OH-terminated amorphous Al2O3 (7.2 OH nm⁻²), MoCl5 adsorbed on a full inhibitor layer of 1-octanethiol (bound by OctSH + OH* → C8H17S* + H2O; 4.5 per nm²), less one molecule per cell,, 1.11 nm² supercell
functional: transition-state theory on HSE06-D3(BJ)//r2SCAN+rVV10
remark: not checked against measurements; one patch of a glass that a learned potential made; the slab has a lower form; with estimated vibrations
Arrhenius desorption activation energy of the intact molecule at 400 °C: 1.53 eV
base-10 logarithm of the rate constant for desorption of the intact molecule in s⁻¹ at 250 °C: 4.7
base-10 logarithm of the rate constant for desorption of the intact molecule in s⁻¹ at 400 °C: 8.0
base-10 logarithm of the rate constant for desorption of the intact molecule in s⁻¹ at 550 °C: 10.1

OH-terminated amorphous HfO2 (6.7 OH nm⁻²), tetrakis(dimethylamido)hafnium adsorbed, 1.19 nm² supercell
functional: transition-state theory on optB88-vdW//r2SCAN+rVV10
remark: not checked against measurements; includes a rearrangement of the surface; one patch of a glass that a learned potential made
Arrhenius desorption activation energy of the intact molecule at 250 °C: 1.95 eV
base-10 logarithm of the rate constant for desorption of the intact molecule in s⁻¹ at 150 °C: 0.4
base-10 logarithm of the rate constant for desorption of the intact molecule in s⁻¹ at 250 °C: 4.8
base-10 logarithm of the rate constant for desorption of the intact molecule in s⁻¹ at 350 °C: 7.8
base-10 logarithm of the rate constant for desorption of the intact molecule in s⁻¹ at 450 °C: 10.0

OH-terminated amorphous SiO2 (4.1 OH nm⁻²), MoOCl4 adsorbed on a full inhibitor layer of trimethoxy(propyl)silane (bound by Si(nPr)(OMe)3 + H* → SiC5H13O2* + CH4O; 2.8 per nm²), less one molecule per cell,, 1.45 nm² supercell
functional: transition-state theory on r2SCAN+rVV10
remark: not checked against measurements; one patch of a glass that a learned potential made; the slab has a lower form; with estimated vibrations
Arrhenius desorption activation energy of the intact molecule at 400 °C: 0.90 eV
log10 of the prefactor of molecular desorption in s⁻¹ at 400 °C: 16.6
base-10 logarithm of the rate constant for desorption of the intact molecule in s⁻¹ at 250 °C: 7.9
base-10 logarithm of the rate constant for desorption of the intact molecule in s⁻¹ at 400 °C: 9.8
base-10 logarithm of the rate constant for desorption of the intact molecule in s⁻¹ at 550 °C: 11.1

clean (110) surface of tungsten, tetrakis(tert-butoxo)hafnium adsorbed on a full inhibitor layer of butanal (bound by butanal → C4H7O* + ½ H2; 4.0 per nm²), less one molecule per cell,, 1.48 nm² supercell
functional: transition-state theory on r2SCAN+rVV10
remark: not checked against measurements; with estimated vibrations
Arrhenius desorption activation energy of the intact molecule at 250 °C: 1.03 eV
log10 of the prefactor of molecular desorption in s⁻¹ at 250 °C: 20.8
base-10 logarithm of the rate constant for desorption of the intact molecule in s⁻¹ at 150 °C: 8.5
base-10 logarithm of the rate constant for desorption of the intact molecule in s⁻¹ at 250 °C: 10.9
base-10 logarithm of the rate constant for desorption of the intact molecule in s⁻¹ at 350 °C: 12.5

amorphous Si3N4 with 4.3 F and 4.3 NH per nm², butanethiol adsorbed, 1.16 nm² cell
functional: transition-state theory on rev-vdW-DF2//r2SCAN+rVV10
remark: not checked against measurements; one patch of a glass that a learned potential made; the slab has a lower form
Arrhenius desorption activation energy of the intact molecule at 250 °C: 0.53 eV
base-10 logarithm of the rate constant for desorption of the intact molecule in s⁻¹ at 150 °C: 10.4
base-10 logarithm of the rate constant for desorption of the intact molecule in s⁻¹ at 250 °C: 11.6
base-10 logarithm of the rate constant for desorption of the intact molecule in s⁻¹ at 350 °C: 12.4
base-10 logarithm of the rate constant for desorption of the intact molecule in s⁻¹ at 450 °C: 13.0

bare Ru(0001), H2 adsorbed on a full inhibitor layer of aniline (bound by aniline → C6H6N* + ½ H2; 1.9 per nm²), 1.57 nm² cell
functional: transition-state theory on r2SCAN+rVV10
remark: this method missed its lab check on layers' densities and losses
Arrhenius desorption activation energy of the intact molecule at 250 °C: 0.49 eV
log10 of the prefactor of molecular desorption in s⁻¹ at 250 °C: 15.1
base-10 logarithm of the rate constant for desorption of the intact molecule in s⁻¹ at 150 °C: 9.3
base-10 logarithm of the rate constant for desorption of the intact molecule in s⁻¹ at 250 °C: 10.4
base-10 logarithm of the rate constant for desorption of the intact molecule in s⁻¹ at 350 °C: 11.1
base-10 logarithm of the rate constant for desorption of the intact molecule in s⁻¹ at 450 °C: 11.7

clean TiN(100) surface, Si2Cl6 adsorbed, 1.16 nm² supercell
functional: transition-state theory on r2SCAN+rVV10
remark: not checked against measurements; the adsorbed molecule has a nearly broken bond
Arrhenius desorption activation energy of the intact molecule at 250 °C: 2.99 eV
log10 of the prefactor of molecular desorption in s⁻¹ at 250 °C: 17.8
base-10 logarithm of the rate constant for desorption of the intact molecule in s⁻¹ at 150 °C: -17.8
base-10 logarithm of the rate constant for desorption of the intact molecule in s⁻¹ at 250 °C: -11.0
base-10 logarithm of the rate constant for desorption of the intact molecule in s⁻¹ at 350 °C: -6.4
base-10 logarithm of the rate constant for desorption of the intact molecule in s⁻¹ at 450 °C: -3.1